LiSn(PO4)(OH) in P-1 by r2SCAN => net spin moment 0.00 μB/atom
platinum diphosphide (PtP2) in C2/c by HSE06 => net spin moment 0.00 μB/atom
Li2VF5 in C2/c by r2SCAN+U => net spin moment 0.00 μB/atom
Ca6NbO8 in Fm-3m by r2SCAN => net spin moment 0.00 μB/atom
Mg8V5O16 in P1 by r2SCAN => net spin moment 0.03 μB/atom
TlBiP2S6 in P21 by r2SCAN+rVV10 => net spin moment 0.00 μB/atom
Li2Mg3Cl8 in C2/m by r2SCAN => net spin moment 0.00 μB/atom
BaYFe2O5 in Pmma by r2SCAN+U => net spin moment 0.00 μB/atom
Sc5Ni2Bi in I4/mcm by r2SCAN (remark: the magnetic order is undecided) => net spin moment 0.14 μB/atom
Ni5O4(AsO4)2 in P-1 by r2SCAN (remark: the magnetic order is undecided) => net spin moment 0.06 μB/atom
ZrMoO4 in Cmmm by r2SCAN (remark: the magnetic order is undecided) => net spin moment 0.33 μB/atom
AlSiO3 in P-31m by r2SCAN => net spin moment 0.00 μB/atom
CaNi4As2 in P42/mnm by r2SCAN => net spin moment 0.00 μB/atom
Ta2Ga in I4/mcm by r2SCAN => net spin moment 0.00 μB/atom
TlO(OH) in Pmn21 by r2SCAN => net spin moment 0.00 μB/atom
Fe7Ga in I4/mmm by r2SCAN => net spin moment 2.23 μB/atom
RhPt3 in I4/mmm by r2SCAN => net spin moment 0.51 μB/atom
LiPrS2 in R-3m by r2SCAN (remark: 4f moments left out) => net spin moment 0.00 μB/atom
Ni3Mo2O8(TeO3) in C2/m by r2SCAN+U => net spin moment 0.00 μB/atom
B1 lanthanum monobismuthide by r2SCAN+rVV10 => net spin moment 0.00 μB/atom
K2WSe4 in Pnma by r2SCAN+rVV10 => net spin moment 0.00 μB/atom
Zr6ZnSn in P-6m2 by r2SCAN => net spin moment 0.00 μB/atom
Sr2ScTaO6 in P21/c by r2SCAN => net spin moment 0.00 μB/atom
CaMg2As2 in P-3m1 by r2SCAN => net spin moment 0.00 μB/atom